Task: estimate the r²SCAN result for tetragonal Sc3TiRh2 (P4mm).
Answer: average DOS within approximately ±0.2 eV of the Fermi level 1.194 states/eV per atom

Task: estimate the r2SCAN+rVV10 result for VAu7 (Fm-3m) (on the lattice of VRh7).
Answer: average DOS within approximately ±0.2 eV of the Fermi level 0.484 states/eV per atom, near-EF spin polarization 45.82 % and largest single-site spin moment (m_max) 2.665 μ_B

Q: What does vdW-DF2 give for hexagonal Ru2Co (P-62m)?
A: The average DOS within approximately ±0.2 eV of the Fermi level is 1.437 states/eV per atom.

Task: estimate the LAK result for tetragonal BaRu2C2 (I4/mmm) (on the lattice of BaFe2C2).
Answer: average DOS within approximately ±0.2 eV of the Fermi level 0.665 states/eV per atom

Q: What does PBEsol give for Zn4SnSSe4 (R3m)?
A: The average DOS within approximately ±0.2 eV of the Fermi level is 0.118 states/eV per atom.

Q: What does HSE06 give for cubic Mg2PtZn (Fm-3m)?
A: The average DOS within approximately ±0.2 eV of the Fermi level is 0.250 states/eV per atom and the average electron speed at the Fermi level is 12.99 10⁵ m/s.

Q: What does r2SCAN+SOC give for tetragonal HfNi6Al (P4/mmm) (on the lattice of HfNi6Sn)?
A: The average DOS within approximately ±0.2 eV of the Fermi level is 0.791 states/eV per atom.

Q: What does HSE06 give for hexagonal NbIrP (P-62m)?
A: The average DOS within approximately ±0.2 eV of the Fermi level is 0.414 states/eV per atom.

Q: What does r2SCAN+SOC give for Ta2WC2Si (I4mm)?
A: The average DOS within approximately ±0.2 eV of the Fermi level is 0.403 states/eV per atom.

Q: What does LDA give for tetragonal Sc3Ru2Cu (P4/mmm) (on the lattice of Ti3Ru2Cu)?
A: The average DOS within approximately ±0.2 eV of the Fermi level is 0.562 states/eV per atom.

Task: estimate the HSE06 result for cubic TaRuFeZn (F-43m).
Answer: average DOS within approximately ±0.2 eV of the Fermi level 0.766 states/eV per atom, near-EF spin polarization -32.49 % and largest single-site spin moment (m_max) 2.891 μ_B

Task: estimate the HSE06 result for hexagonal Mg3Sc3Au2 (P-62m) (on the lattice of Mg3Sc3Rh2).
Answer: average DOS within approximately ±0.2 eV of the Fermi level 0.646 states/eV per atom

Q: What does GW (G0W0 from PBEsol) give for cubic NiLi (Pm-3m)?
A: The average DOS within approximately ±0.2 eV of the Fermi level is 1.337 states/eV per atom and the average electron speed at the Fermi level is 2.861 10⁵ m/s.

Q: What does HSEsol+SOC give for La3In2 (Immm) (-1.2% biaxial strain in the (010) plane)?
A: The average DOS within approximately ±0.2 eV of the Fermi level is 0.595 states/eV per atom, the strain energy per atom is 2.326 meV atom⁻¹ and the mean biaxial stress (tension positive) is -1.026 GPa.

Q: What does r²SCAN give for C15 TaV2 (-2% uniaxial strain along [110])?
A: The average DOS within approximately ±0.2 eV of the Fermi level is 1.462 states/eV per atom, the strain energy per atom is 0.935 meV atom⁻¹ and the stress along the uniaxial loading direction (positive for tension) is -1.737 GPa.

Task: estimate the PBEsol result for trigonal HfTa3Ga2N2 (P3m1).
Answer: average DOS within approximately ±0.2 eV of the Fermi level 0.479 states/eV per atom